{"compound": "Ga1 Ge1 Sr1", "space_group": "P6₃/mmc, No. 194", "method": "DFT (r2SCAN)", "4p orbital population per Ge atom (occupied states)": 3.3, "occupied Ge 4p band centre relative to EF [eV]": -2.83}
{"compound": "Na₄Ru(NO₂)₆·H₂O", "space_group": "C2/c, No. 15", "method": "DFT (r2SCAN)", "minimum H–O interatomic distance [Å]": 0.97, "minimum N–O interatomic distance [Å]": 1.24, "minimum Ru–N interatomic distance [Å]": 2.05, "minimum Na–O interatomic distance [Å]": 2.34}
{"compound": "Nb11Mo", "space_group": "Cmmm", "method": "DFT (r2SCAN)", "computed bandgap [eV]": 0.00}
{"compound": "La3 Si7 Sr2", "space_group": "P6̄2m, No. 189", "method": "DFT (r2SCAN)", "real part of the dielectric constant at a wavelength of 633 nm": 7.1, "imaginary part of the dielectric function at 633 nm": 19}
{"compound": "LaZnBiO", "space_group": "P4/nmm", "method": "r²SCAN shifted to the HSE06 gap", "real part of the refractive index at 589 nm with the electric field perpendicular to c": 4.58, "RI at 589 nm (along c)": 3.95}
{"compound": "Cs2 Cu1 Fe1 H6", "space_group": "P3̄m1, No. 164", "method": "DFT (r2SCAN)", "minimum Fe–H interatomic distance [Å]": 1.63, "minimum Cu–H interatomic distance [Å]": 1.86, "minimum Cs–H interatomic distance [Å]": 3.16}
{"compound": "La1 N3 Ta1 Zr1", "space_group": "P2₁/m, No. 11", "method": "DFT (r2SCAN)", "electronic density of states at the Fermi level N(EF) [per eV per atom]": 0.29}
{"compound": "Cu1 La2 N2", "space_group": "I4/mmm, No. 139", "method": "DFT (r2SCAN)", "2p orbital population per N atom (occupied states)": 4.0, "occupied N 2p band centre relative to EF [eV]": -3.36}
{"compound": "Co1 Nb6 Sn2", "space_group": "P6̄2m, No. 189", "method": "DFT (r2SCAN)", "mean Bader charge on niobium atoms [e]": 0.62, "mean Bader charge on cobalt atoms [e]": -1.49, "mean Bader charge on tin atoms [e]": -1.11}
{"compound": "Bi2 Ge2 S5", "space_group": "P3̄m1, No. 164", "method": "r²SCAN+rVV10", "valence-band separation Ev1 − Ev2 [eV]": 0.51}
{"compound": "B3 F1 O7 Sn3", "space_group": "Pna2₁, No. 33", "method": "DFT (r2SCAN)", "mean Bader charge on tin atoms [e]": 1.46, "mean Bader charge on boron atoms [e]": 2.43, "mean Bader charge on oxygen atoms [e]": -1.55, "mean Bader charge on fluorine atoms [e]": -0.79}
{"compound": "Ba4 Cu2 La2 O9", "space_group": "P4̄n2, No. 118", "method": "r²SCAN+U", "3d orbital population per Cu atom (occupied states)": 9.3, "barycentre of the filled part of the Cu 3d band referenced to the valence band edge Ev [eV]": -3.54, "2p orbital population per O atom (occupied states)": 5.1, "barycentre of the filled part of the O 2p band referenced to the valence band edge Ev [eV]": -1.64}